amorphous Ga-Zn-O with Ga:Zn = 1:2, Zn atom (bonded to 4 O at 1.91 to 2.07 Å), non-defective cell, melt-quench realization 3 by r2SCAN with semicore states (remark: such values missed their lab check; a learned potential made the glass; the sign means little, as η is near 1) → C_Q (e²qQ/h) of ⁶⁷Zn 25.3 MHz
hydroxylated wurtzite ZnO(10-10) slab with surface densities of 3.0 terminal OH, 3.0 bridging OH and 3.0 H2O per nm², C atom (in C2H3O2; bonded to 2 O and C) of reacted acetic acid (split into C2H3O2 (on Zn) and H (on O)), θ = 0.75 nm⁻² by HSE06 ΔSCF on r2SCAN+rVV10 geometries (remark: not checked against measurements; other products may be lower; less sure, as electrons probably drifted into a level that the hole pulls down) → C 1s binding energy shift relative to C bonded to 2 O and C in gas-phase AcOH -1.90 eV
bixbyite In2O3, substitutional bismuth impurity at the indium site (Bi_In), 1 × 10²⁰ cm⁻³ defects in the +2 charge state on C2 indium sites, excluding phonon scattering by free carriers by HSE06 (partly with r2SCAN force constants) + T-matrix and Boltzmann transport (remark: the same calculation in r2SCAN missed its lab check on dopants that give free carriers) → LTC at 300 K with the defect modelled solely by its mass difference ΔM 11.8 W/mK
interstitial O near the a-Al2O3/a-InGa3Zn2O8 interface, a-InGa3Zn2O8 at 5.8 Å from interface 1, charge state +2: 1 O, charge state -2: 1 Ga + 2 In + 1 Zn by HSE06 hybrid DFT (remark: one site in one model) → net spin magnetic moment in charge state +1 1 μ_B, shortest bond distance from the O atom, to a neighboring O, charge state +1 1.296 angstrom, atomic charge of O in the intrinsic atomic orbital basis, charge state +1 -0.28 e, highest Hirshfeld atomic spin density, on O, q = +1 0.54 μ_B
Hf [P63/mmc], F migration by the interstitial mechanism by PBEsol on rescaled r2SCAN geometries (remark: not checked against measurements) → migration barrier for 3D diffusion without ZPE correction 1.39 eV, migration energy Em for three-dimensional diffusion including r2SCAN ZPE 1.40 eV
single Ag atom adsorbed on the H-passivated Ge(100)-2×1 surface with one H per dimer atom by transition-state theory on rev-vdW-DF2 with r2SCAN+rVV10's prefactor (remark: the same calculation in r2SCAN+rVV10 missed its lab check on barriers; a lower route may have been missed; it lies within the top layers, so is no ordinary adatom; it has partly or wholly broken a bond of the surface; the prefactor is assumed, and may be tenfold off) → hopping rate per path in the second easiest direction at 25 °C 4.7 s⁻¹, hopping rate per path in the second easiest direction at 100 °C 920 s⁻¹, hopping rate per path in the second easiest direction at 250 °C 380000 s⁻¹, hopping rate per path in the second easiest direction at 400 °C 1.1e+07 s⁻¹
wurtzite GaN with 2.08% of the anions replaced by P, free of stress, Ga48PN47 per cell, easiest unconstrained route found for 180° polarization switching in 48 formula units by r2SCAN+rVV10 → average volume per cation in the transition-state structure 23.53 Å³, ratio of lattice constants c/a at the transition state 1.654, theoretical Eg (at the transition state) 2.06 eV
CH3OH adsorbed on Ru(0001) precovered with 1.3 dmbd per nm², 1.59 nm² cell, dmbd: 2,3-dimethylbutadiene by optB88-vdW//rev-vdW-DF2 (remark: the same calculation in rev-vdW-DF2 missed its lab check on clean surfaces) → adsorption energy, with more negative values meaning stronger binding -0.68 eV